[rev-vdW-DF2] AlH₂(hfac)* on Rh(111), hfac: hexafluoroacetylacetonate (remark: some starts fell apart, so it may be short-lived): minimum bond length from adsorbed-species aluminum to surface rhodium = 2.50 Å, minimum bond length from adsorbed-species hydrogen to surface rhodium = 1.69 Å, minimum bond length from adsorbed-species carbon to surface rhodium = 2.15 Å, minimum bond length from adsorbed-species oxygen to surface rhodium = 2.20 Å, maximum Al-H bond length within the adsorbate = 2.01 Å, maximum Al-O bond length within the adsorbate = 1.86 Å